- DyCu3B2 in P6/mmm: PBEsol volume 11.6 Å³/atom
- Mn2IrCo2PdGa2 in Pmmm: MACE-MPA-0 (machine-learned potential) volume 13.4 Å³/atom
- Ni2GaS4 in Fd-3m: MACE-MPA-0 (machine-learned potential) volume 17.0 Å³/atom
- CdZnO2 in P3m1, +0.5% uniaxial strain parallel to [1-100]: PBEsol+D3 volume 13.8 Å³/atom